[PBEsol] C segregant at the Σ3 (112)[1-10] STGB in bcc W, A = 0.74 nm² per solute (remark: the same calculation in r2SCAN missed its lab check): impurity segregation energy at the preferred site with respect to an interstitial position in bulk W (negative = exothermic) = -1.67 eV